DFT results

At the r²SCAN+rVV10 level, Cu2AlCl6 (space group Ibam) shows a Cu local moment of 0.36 Bohr magnetons. According to r2SCAN meta-GGA, Pb4Pt2Sb2O13 (space group Imm2) has a m*h,b of 0.98 m0, a hole effective mass along c of 1.1 m0 and a hole mass along the a-axis of 1.3 m0. According to r²SCAN+rVV10, La6SbTe3S2 (space group C2/m) has a band center ε_5p − EF of occupied Sb states of -2.56 eV, a number of electrons in occupied 5s states per Te atom of 1.6, a band center ε_5s − EF of occupied Te states of -12.00 eV, a number of electrons in occupied 5p states per Te atom of 4.4, a band center ε_5p − EF of occupied Te states of -3.71 eV and a number of electrons in occupied 3p states per S atom of 4.5. According to r2SCAN meta-GGA, ZnTa2(P2O7)3 (space group P21/c) has a m*_DOS (electrons) of 8.3 m0, a CB effective density of states at 300 K of 6e+20 cm⁻³, an energy separation between the two lowest conduction bands of 0.00 eV, an effective mass of a hole (m*h) of 18 m0, a density of states effective mass of holes of 17 m0 and an effective DOS Nv (T = 300 K) of 1.8e+21 cm⁻³. According to r2SCAN meta-GGA, RhIr5 (space group P4/mmm) has a nearest-neighbour Ir–Ir distance of 2.70 Å and a nearest-neighbour Rh–Rh distance of 2.71 Å. According to r2SCAN meta-GGA, La2Cu3 (space group Cmcm) has a net magnetization of 0.1 μB/atom. At the r2SCAN meta-GGA level, CaPdF4 (space group I4/mcm) shows a pressure derivative of the band gap of 4.4 meV/GPa, a theoretical slope of Eg versus the natural logarithm of volume of -0.37 eV, a theoretical hydrostatic deformation potential of the lowest direct gap (dE/d ln V) of -0.37 eV and a B of 84.9 GPa. According to r2SCAN meta-GGA, La2CuScS5 (space group Cmc21) has a mean Bader effective charge QB of La of 1.91 e, a mean Bader effective charge QB of Cu of 0.48 e, a mean Bader effective charge QB of Sc of 1.83 e and a mean Bader effective charge QB of S of -1.23 e.